- V_O with NH added near the interface of m-HfO2(001) on a-SiO2, 2.0 Å from interface 1 on the amorphous SiO2 side: TASK (remark: one site in one model; shallow levels aren't counted; includes a wider rearrangement of the stack; a more oxidized form may be more stable) stable charge state (EF at VBM of monoclinic HfO2) 4 e, stable charge state at EF = E_CBM of monoclinic HfO2 0.00 e